First-principles data

Formula, Symmetry, Case, experiment, Functional, Remark, Result
Al2Te5, C2/m, Al vacancy, -, r2SCAN+rVV10 with HSE06 band edges, further charges may be stable, transition level (2−/1+) above Ev 0.53 eV; transition level (2−/1+) below Ec 0.90 eV; triple acceptor level (3−/2−) above Ev 1.00 eV; triple acceptor level (3−/2−) below Ec 0.43 eV
bixbyite scandia, -, "C_i diffusion, charge state -2", -, DFT-HSE06, this method missed its lab check, Em (3D) 2.07 eV
4H-Ge, P63/mmc, "(10-10) surface, ending in Ge over 2 Ge, from the bulk band edges", "Ge (cubic, Fd-3m): electron affinity = 4.13 eV", DFT-r2SCAN, -, electron affinity (EA) 4.32 eV
Zr0.9Hf0.1S3, "P21/m, No. 11", randomly mixed alloy, -, DFT-HSE06, -, "calculated band gap including spin-orbit coupling 1.97 eV; calculated smallest direct band-gap energy Eg,dir 2.05 eV; calculated bowing constant of the band gap 0.04 eV"
orthorhombic TaNiAs, "Pnma, No. 62", "V_Ni^{×} defect, Ni-rich", -, DFT-r2SCAN, -, formation energy of the unrelaxed defect 0.41 eV; variation of the total magnetic moment 0.0 μ_B
tetragonal LuTiSi(100) surface, "P4/nmm, No. 129", "top layer LuTiSi, then LuTiSi", -, DFT-r2SCAN, -, outward shift δz of outer Lu atoms with respect to mid-slab -0.05 Å; outward shift δz of outer Ti atoms with respect to mid-slab -0.05 Å; outward shift δz of outer Si atoms with respect to mid-slab -0.13 Å
monoclinic HfO2, P21/c, F on O's site next to Sn on Hf's site, -, DFT-HSE06, -, transition level (1−/1+) above Ev 4.14 eV; transition level (1−/1+) below Ec 1.54 eV
chalcopyrite ZnGeSb2(001) surface, -, "top layer a half-occupied layer of Sb, then ZnGe, from the bulk band edges", -, DFT-HSE06, -, IP 4.80 eV
monoclinic Li2Ti6O13 (lithium hexatitanate), "C2/m, No. 12", "(010)-oriented surface, top layer Li2Ti6O13, then Li2Ti6O13", -, DFT-r2SCAN, -, calculated energy gap at the surface 3.06 eV
cubic GdCu4In(110) surface, "F-43m, No. 216", "top layer 2 Cu, then GdCu2In and, on the other side, top layer GdCu2In, then 2 Cu", -, DFT-r2SCAN, -, average surface energy 1.55 J/m²; azimuthally averaged mean surface stress (tensile > 0) 1.3 N/m
MgSiP2, Pna21, "P vacancy, site 4a at 0.1 0.15 0.4", -, DFT-HSE06, further charges may be stable, acceptor level (1−/0) above Ev 1.50 eV; acceptor level (1−/0) below Ec 1.05 eV
monoclinic C14H10Li2O6(001) surface, "P21/c, No. 14", "top layer H, then H, H and O, from the bulk band edges", -, r2SCAN+rVV10, -, IP 4.69 eV
triclinic AgRhF6(010) surface, "P-1, No. 2", "top layer F, then 2 F", -, DFT-r2SCAN, -, half the trace of the surface stress tensor (tensile positive) 0.4 N/m
Ba3NiRu2O9, P63/mmc, "(10-10) surface, ending in half a plane of Ba2Ni2 over O", -, r2SCAN+U, -, ESS − EV (filled surface states) 0.30 eV; offset of the empty surface band minimum below the bulk CBM 0.11 eV; half the trace of the surface stress tensor (tensile positive) -0.1 N/m
As2S1.875Se1.125, P21/c, random alloy, -, DFT-HSE06, -, "calculated band gap including spin-orbit coupling 2.36 eV; calculated smallest direct band-gap energy Eg,dir 2.69 eV; calculated bowing constant of the band gap 0.35 eV"
ZrS0.5O1.5, "P21/c, No. 14", randomly mixed alloy, -, DFT-r2SCAN, "The cell didn't keep the structure that is given, since its atoms moved up to 1.5 Å from their sites, so its values are those of a distorted form", average volume per atom 14.3 Å³ per atom
orthorhombic SrHfO3 (strontium hafnate), "Pnma, No. 62", "(010)-oriented surface, top layer SrO, then O, from the bulk band edges", -, DFT-r2SCAN, -, electron affinity (EA) -0.41 eV
Ti5C4N, Immm, "(001) surface, ending in half a plane of TiN over TiC", -, DFT-r2SCAN, -, half the trace of the surface stress tensor (tensile positive) 0.6 N/m
orthorhombic Zr3AsN(001) surface, "Cmcm, No. 63", "top layer a half-occupied layer of ZrAs, then Zr", -, DFT-r2SCAN, -, outward shift δz of outer Zr atoms with respect to mid-slab -0.15 Å; outward shift δz of outer As atoms with respect to mid-slab -0.12 Å
rhombohedral Ba3Bi2Te2S4(0001) surface, "R-3m, No. 166", "top layer Te, then Bi, from the bulk band edges", -, r2SCAN+rVV10, -, electron affinity (EA) 4.62 eV
monoclinic BiSbTe3, "P2/m, No. 10", Zr_Bi defect, -, DFT-HSE06, further charges may be stable, donor level (0/1+) above Ev 0.64 eV; donor level (0/1+) below Ec 0.00 eV
tetragonal Si2BAs(101) surface, "I-42d, No. 122", "top layer a half-occupied layer of Si, then As, from the bulk band edges", -, DFT-r2SCAN, -, IP 4.95 eV
La3MnFeS7, P63, -, -, DFT-r2SCAN, -, average volume per atom 22.9 Å³ per atom
ZrTiGe2Te2, P4mm, "(001) surface, ending in Te over Zr", -, r2SCAN+rVV10, -, work function φ 4.79 eV
orthorhombic magnesium tin nitride, -, Sb_Sn defect, -, r2SCAN with HSE06 band edges, -, donor level (0/1+) above Ev 2.24 eV; donor level (0/1+) below Ec 0.03 eV
β-tin tetraborate, -, H_i defect, -, DFT-HSE06, -, transition level (1−/1+) above Ev 3.30 eV; transition level (1−/1+) below Ec 1.50 eV
tetragonal SmMg2H7(001) surface, "P41212, No. 92", "top layer H, then a half-occupied layer of H, Mg and SmH3", -, DFT-r2SCAN, -, specific surface energy 0.66 J/m²
pyrochlore Y2Ge2O7, Fd-3m, Mg on Y's site, -, r2SCAN with HSE06 band edges, further charges may be stable, acceptor level (1−/0) above Ev 1.19 eV; acceptor level (1−/0) below Ec 4.00 eV
Sr1.3Ba0.7CuO3, "Immm, No. 71", randomly mixed alloy, -, DFT-r2SCAN, -, average first-neighbour Ba–O interatomic distance 2.71 Å; average first-neighbour Sr–O interatomic distance 2.62 Å
Sn0.75Mo0.25O2, "P42/mnm, No. 136", randomly mixed alloy, -, DFT-HSE06, -, calculated energy band gap 1.30 eV
rhombohedral ordered Cd0.8Zn0.2S, "R3m, No. 160", V_Zn defect, -, r2SCAN with HSE06 band edges, further charges may be stable, transition level (0/2+) above Ev 0.66 eV; transition level (0/2+) below Ec 1.54 eV; double acceptor level (2−/1−) above Ev 1.19 eV; double acceptor level (2−/1−) below Ec 1.01 eV
Nb2Se9, P-1, "I on Se's site, site 2i at 0.23 0.43 0.09, in the growth that favours it most", -, r2SCAN+rVV10 with HSE06 band edges, further charges may be stable, defect formation energy at mid-gap 1.17 eV